Compound; Symmetry; Functional; Remark; Result
tetragonal Fe2 Ge1 Pd4 Si1; P4/mmm; DFT (PBEsol); not the ground state; "average DOS within approximately ±0.2 eV of the Fermi level 0.978 states/eV per atom; near-E_F spin polarization -64.61 %; maximum site-projected spin moment 2.637 μB"
tetragonal O4 Ta1 W1; I-4m2; DFT (r2SCAN); -; average DOS within approximately ±0.2 eV of the Fermi level 0.220 states/eV per atom
trigonal Ge2 O5 V2; P-3m1; vdW-DF; -; "average DOS within approximately ±0.2 eV of the Fermi level 0.603 states/eV per atom; near-E_F spin polarization 70.95 %; maximum site-projected spin moment 1.165 μB"
tetragonal Cu1 I1 O4; I-42m; PBEsol+D3(BJ); doubtful; average DOS within approximately ±0.2 eV of the Fermi level 0.214 states/eV per atom
orthorhombic Hf1 O4 W1; Cmmm; RPBE; -; average DOS within approximately ±0.2 eV of the Fermi level 0.775 states/eV per atom
SrCaZrVO6; Pmmm; DFT (PBEsol); -; "average DOS within approximately ±0.2 eV of the Fermi level 0.256 states/eV per atom; near-E_F spin polarization 93.01 %; maximum site-projected spin moment 0.885 μB"
SnWS2Se2; P-6m2; PBE+D3(BJ); -; average DOS within approximately ±0.2 eV of the Fermi level 0.295 states/eV per atom
hexagonal Fe1 Se1; P63mc; DFT-LDA; -; "average DOS within approximately ±0.2 eV of the Fermi level 0.820 states/eV per atom; mean Fermi velocity ⟨v_F⟩ 2.575 10⁵ m/s; near-E_F spin polarization -22.08 %; maximum site-projected spin moment 1.240 μB"